Within HISS+SOC, the (100) facet of Zn2NBr (space group Pna2_1) (6.2 Å thin film) is found to have a conduction band minimum below the vacuum level of 2.79 eV.
RbCdInCl6 (space group P312) was studied in r2SCAN, where its ΔHf equals -1.62 eV per atom.
Within HSE06, Cr substituting for Ga in zinc-blende GaN (space group F-43m) (3.7% Cr) is found to have a net spin magnetisation per cell of 3 μ_B and a maximum local spin moment of 2.778 μ_B.
Within HSE06, CsLuTe2 (space group R-3m) is found to have a computed widest band gap in the vicinity of the Fermi level of 1.995 eV and a computed HOMO-LUMO energy gap ΔEHL of 1.995 eV.
The (10-11) surface of Fe3Ge2 (space group R-3m) (4.2 Å film) was studied in PBEsol, where its mean NN distance equals 2.361 angstrom, its film thickness measured between the outermost atomic centers equals 3.459 angstrom and its smallest interatomic separation equals 2.318 angstrom.
A (010) film of CaPb2Te3 (~10 Å thick) was studied in SCAN+rVV10, where its ionization potential (IP) equals 4.58 eV.
The (001) facet of Ru5Ir6Co (space group Immm) (17.0 Å thin film) was studied in PBEsol, where its density of electronic states g(E) within roughly 0.2 eV on either side of the Fermi level equals 1.152 states/eV per atom, its degree of spin polarisation around EF equals -1.65 % and its maximum local spin moment equals 0.617 μ_B.
LaGa3Al4O12 (space group Cm) was studied in DSH, where its computed VBM–CBM gap equals 6.13 eV.
Within PBEsol, a substitutional Ni impurity at the W site in triclinic cupric tungstate (space group P-1) (1 out of 4) (remark: not the ground state; doubtful: the moment doesn't fit the electron count, so bands are partly filled on this k-mesh) is found to have a density of electronic states g(E) within roughly 0.4 eV on either side of the Fermi level of 0.459 states/eV per atom, a degree of spin polarisation around EF of -12.41 %, a net spin magnetisation per cell of 1.35 μ_B and a maximum local spin moment of 0.626 μ_B.
A neutral missing In atom in ScCoCuIn (space group F-43m) (supercell size: 32 atoms) was studied in PBEsol, where its density of electronic states g(E) within roughly 0.4 eV on either side of the Fermi level equals 0.764 states/eV per atom, its degree of spin polarisation around EF equals -11.60 %, its net spin magnetisation per cell equals 3.494 μ_B and its maximum local spin moment equals 0.533 μ_B.
ZnInNO (space group Pmc2_1) was studied in r2SCAN+D3(BJ) (remark: doubtful: it includes the strain energy of another functional's geometry), where its ΔHf equals -0.87 eV per atom.
Within PBEsol+DMFT, the (110) facet of RuCrP2 (space group Pmc2_1) (8.1 Å thin film) is found to have a computed VBM–CBM gap of 0.00 eV.